First-principles data

Q: What does r2SCAN give for BaAuScS3 [P21/m]?
A: The n(Ba 5p) per atom summed over filled states is 6.0, the band center ε_5p − E_VBM of occupied Ba states is -13.27 eV, the n(Au 5d) per atom summed over filled states is 9.6, the band center ε_5d − E_VBM of occupied Au states is -4.24 eV, the n(Sc 3d) per atom summed over filled states is 1.6 and the n(S 3p) per atom summed over filled states is 5.0.